Compound  Theory  Remark  Result
cubic Pd (111)/orthorhombic PbO (100) interface  r²SCAN+rVV10  this method failed a lab check: work of separation  interface separation energy 1.29 J m-2
cubic CaO (100)/orthorhombic Na₂PtO₂ (010) interface, fit 2  r²SCAN+rVV10  -  interface separation energy 0.641 J m-2; closest atomic contact across the interface 2.55 Å; interfacial dipole -0.280 eV
P-6m2 InSe(0001) on Pnma YF3(101)  r²SCAN+rVV10  -  interface separation energy 0.264 J m-2; closest atomic contact across the interface 2.92 Å; interfacial dipole -0.351 eV
cubic MgS (100)/tetragonal PbTiO₃ (100) interface  r²SCAN+rVV10  -  interface separation energy 0.694 J m-2; closest atomic contact across the interface 2.09 Å; interfacial dipole 0.476 eV